Calculated properties

Formula; Symmetry; Case; Theory; Remark; Result
Hf2N2O; I4/mmm; -; HSE06+BSE; -; real part of the complex refractive index at 589 nm with excitonic effects 2.463
ScZrN2; P4/mmm; -; r²SCAN+SOC; -; volume per atom 11.7 Å^3/atom
Cd2SiGePAs3; P1; -; vdW-DF3-opt2; -; heat of formation -0.08 eV per atom
rutile VO2; P42/mnm; Cd substituting for V, 1 in 8; DFT-LDA; -; "electronic DOS in a window of about ±0.4 eV centered on the Fermi energy 0.479 states/eV per atom; spin polarization near E_F 54.26 %; cell spin magnetic moment 5.084 μB; maximum local spin moment 1.414 μB"
Cu2Sn; P4/nmm; In at the Sn position, site fraction 1/8; r2SCAN meta-GGA; -; substitution energy 0.01 eV
Hf6NbC7; R-3m; -; r²SCAN+rVV10; -; electronic DOS in a window of about ±0.4 eV centered on the Fermi energy 0.178 states/eV per atom
Nb2WMo4; Fmm2; (100) surface plane, film thickness 7.9 Å; HSE06 hybrid DFT; -; theoretical band gap E_g 0.00 eV
Nb3Ir; Pm-3n; Bi substituting for Ir, 1 in 8; r2SCAN meta-GGA; -; substitution energy 2.72 eV
Rb2AsOF5; I4mm; (100) surface plane, film thickness 8.9 Å; DFT (PBEsol); -; surface formation energy 0.15 J m-2
Co4PtNi; P6/mmm; -; PET-OMat-S (machine-learned potential); -; bulk modulus K 192 GPa
Ni3Ge2; R-3m; (0001) surface plane, film thickness 6.1 Å; DFT (PBEsol); -; electronic DOS in a window of about ±0.2 eV centered on the Fermi energy 0.668 states/eV per atom
Sc2GeO5; C2/c; neutral O-site vacancy (site 5 of 8), 48 atoms per supercell, pure elements as reference; MACE-MPA-0 (machine-learned potential); -; E_form 4.48 eV
Pb5Cd2Se2Te5; Cm; P at the Te position (site 2 of 5), site fraction 1/15; DFT (PBEsol); -; substitution energy 1.24 eV
TaMoReS6; Cm; -; rev-vdW-DF2; -; volume per atom 18.1 Å^3/atom
IrCo; R-3m; (10-11) surface plane, film thickness 9.1 Å; r2SCAN meta-GGA; doubtful: the cells may differ in a second way, such as a distortion that only some of them made, so their differences needn't come from the stated change; work function 5.02 eV
MnFe3CoNi; P4mm; (110) surface plane, film thickness 3.5 Å; DFT (PBEsol); doubtful: the run may have ended in a false, metastable or unconverged electronic or spin state; surface formation energy 2.95 J m-2
CoCu3Al4; P4/mmm; -; r2SCAN meta-GGA; -; volume per atom 12.5 Å^3/atom
Nb3V5; Cmmm; (100) surface plane, film thickness 7.8 Å; optPBE-vdW; -; work function 3.92 eV
Hf4NbC5; C2/m; Sc at the Hf position (site 1 of 2), site fraction 1/12; DFT (PBEsol); -; electronic DOS in a window of about ±0.4 eV centered on the Fermi energy 0.220 states/eV per atom
Pt5Se8Te2; P-3m1; -; rVV10; -; electronic DOS in a window of about ±0.4 eV centered on the Fermi energy 0.343 states/eV per atom
CaZnGe; P-62m; (10-10) surface plane, film thickness 11.9 Å; HISS; doubtful; work function 2.77 eV
Zr4AuAs; P4/mcc; -; r2SCAN meta-GGA; -; volume per atom 20.5 Å^3/atom
KYRuH6; F-43m; Sr substituting for K, 1 in 8; MS-B86bl; doubtful: it includes the strain energy of another functional's geometry; substitution energy -1.09 eV
LiMn3S4F2; P-3m1; -; r²SCAN+rVV10; -; "electronic DOS in a window of about ±0.4 eV centered on the Fermi energy 0.260 states/eV per atom; spin polarization near E_F 92.78 %; maximum local spin moment 4.314 μB"